First-principles data

crystal, case, functional, remark, most positive thermodynamically stable charge state [e], lowest value of q among the stable charge states [e]
ferroelectric LiTaO3, Fe_Li, r2SCAN with HSE06 band edges, a further charge may be stable; this method missed its lab check, 4, -1